DFT results

Compound	Symmetry	Theory	Result
ScMnGa	Imma, no. 74	r2SCAN meta-GGA	crystal density 5.48 g/cm3; energy of cohesion 3.82 eV per atom; DOS(E_F) 0.66 per eV per atom
La3Bi5O8Te4	Cm	r2SCAN+D4	formation enthalpy -1.87 eV per atom